First-principles data

## CoTe (P63/mmc, #194)
PBEsol results
resistivity times mean free path, ρλ (along c): 9.188 10⁻¹⁶ Ω m²

## TaTi2C3 (P-3m1, #164)
r²SCAN results
resistivity times mean free path, ρλ (along c): 10.99 10⁻¹⁶ Ω m²

## LaAl2Ge2 (P-3m1), +1% uniaxial strain along [0001]
PBEsol results
resistivity times mean free path, ρλ (along c): 56.05 10⁻¹⁶ Ω m²
energy relative to the unstrained cell: 0.642 meV/atom
uniaxial stress, positive in tension: 0.813 GPa

## alpha-ThSi2-type SrSi2
PBEsol results
resistivity times mean free path, ρλ (along c): 35.47 10⁻¹⁶ Ω m²

## Sc2BC2 (I4/mmm, #139)
PBEsol results
resistivity times mean free path, ρλ (along c): 10.12 10⁻¹⁶ Ω m²

## ordered Ta0.5Nb0.5Ag (P4/mmm, #123)
r²SCAN results
resistivity times mean free path, ρλ (along c): 13.04 10⁻¹⁶ Ω m²

## alpha-Zr
r²SCAN results
resistivity times mean free path, ρλ (along c): 11.69 10⁻¹⁶ Ω m²

## Ni2LuB2C (I4/mmm, #139)
r²SCAN results
resistivity times mean free path, ρλ (along c): 9.690 10⁻¹⁶ Ω m²

## rutile-type OsO2
PBEsol results
resistivity times mean free path, ρλ (along c): 16.01 10⁻¹⁶ Ω m²

## AlB2-type ZrB2
r²SCAN results
resistivity times mean free path, ρλ (along c): 24.53 10⁻¹⁶ Ω m²

## AgLiGe (P63mc, #186), in the unit cell of LiGaGe
r²SCAN results
resistivity times mean free path, ρλ (along c): 8.816 10⁻¹⁶ Ω m²

## AlB2-type TiB2 (P6/mmm, #191), under 3 GPa pressure
PBEsol results
resistivity times mean free path, ρλ (along c): 27.83 10⁻¹⁶ Ω m²